- Zr6IrSn2 (P-62m), In substituting for Sn, 1 in 6: DFT-PBEsol substitution energy E_sub 0.9 eV
- strontium tin oxide SrSnO3 (R-3c, No. 167), Ag incorporated on the Sr sublattice, 25% Ag doping: DFT-r2SCAN (remark: doubtful: the cells may differ in a second way, such as a distortion that only some of them made, so their differences needn't come from the stated change) largest atomic spin magnetic moment 0.368 μB
- aluminum hafnium niobium oxide AlHfNbO6 (P42nm, No. 102), neutral Nb on the Hf site, 36-atom supercell, elemental reference states: DFT (LDA) (remark: doubtful: it includes the strain energy of another functional's geometry) energy of formation 2.9 eV
- AlSeCl (P3m1, No. 156): LDA+SOC calculated electronic band gap 3.1 eV
- sphalerite ZnTe, Sn incorporated on the Zn sublattice, 1/16 substitution: DFT-PBEsol substitution energy E_sub 1.6 eV
- HfZrCu3 (Cmcm), (001) surface, 8.4 Å film: DFT-HSE06 electron work function 3.9 eV
- silver chromium oxide Ag2CrO2, (10-10) thin film, approx. thickness 10 Å, Au instead of the outermost Ag: DFT-HSE06 (remark: doubtful) electron work function 5.1 eV
- intermetallic Y3Cu2Zn4 (C2/m, No. 12): HSE12s calculated electronic band gap 0.0 eV
- magnesium indium manganese sulfide Mg2In3MnS8 (R-3m, No. 166), Ga incorporated on the Mg sublattice, 1/4 substitution: PBEsol+DMFT max. long-lived d moment (PM state) 4.507 μB, max. d-shell μ_inst 4.552 μB
- (100) La3B2N4 surface (Immm, No. 71), 5.4 Å thin film: DFT-r2SCAN average nearest-neighbour interatomic distance 1.764 Å, height difference between the highest and lowest nuclei in the film 3.950 Å, minimum nearest-neighbour distance 1.343 Å
- ordered GaSe0.75S0.25 (C2/m, No. 12), neutral Se on the Ga site (site 4 of 4), 32-atom supercell: DFT (LDA) cell spin magnetic moment 1 μB, largest atomic spin magnetic moment 0.254 μB
- ZrNiCuAl (P-6m2), (11-20) surface, 10.3 Å film: DFT (LDA) (remark: doubtful: it includes the strain energy of another functional's geometry) E_surf 2.2 J/m^2